## monoclinic FeC₂N₂SeS (space group Cm)
OFR2 results
remark: not the ground state; doubtful: it includes the strain energy of another functional's geometry
excess enthalpy over a mechanical mixture of C2/m FeC₂N₂S₂ and C2/m FeC₂N₂Se₂: -4.156 meV/atom